mBEEF predicts that MoWAu4 (space group Amm2) (remark: doubtful: it includes the strain energy of another functional's geometry) has an E_mix (ref. MoAu2 and WAu2, both Cmcm) of -3.250 meV atom⁻¹.